With HSE06 + spin-orbit coupling, we obtain for hole-type charge carriers in CdHgTe₂ [P3m1] a largest ratio of power factor to scattering time at room temperature of 4.1 ×10¹⁰ W/(m K² s), a largest ratio of power factor to scattering time at 600 K of 12 ×10¹⁰ W/(m K² s) and a largest ratio of power factor to scattering time at 900 K of 22 ×10¹⁰ W/(m K² s).